HSE06 hybrid DFT run on monoclinic hafnia (space group P21/c, No. 14), Hf-site Lu complexed with Hf-site Zr, charge +1, spin 1, about C1 symmetry, nucleus: Hf with 7 O at 2.04 to 2.20 Å, 2.11 Å from the atom with the most spin (remark: the isotropic part lacks core polarization) finished: principal ¹⁷⁷Hf hyperfine value (smallest in size) = -9.16 MHz, principal ¹⁷⁷Hf hyperfine value (middle in size) = -9.88 MHz, principal ¹⁷⁷Hf hyperfine value (largest in size) = -10.6 MHz